Computed values

| Crystal | Space group | System | Method | Density of states within about 0.4 eV of the Fermi level [states/eV per atom] |
|---|---|---|---|---|
| NbTe2 | P63/mmc | +2% biaxial strain in (0001), no Poisson relaxation | HSE06+D3(BJ) | 0.565 |
| Ti3HfSSe7 | Cm | - | r²SCAN+rVV10 | 0.251 |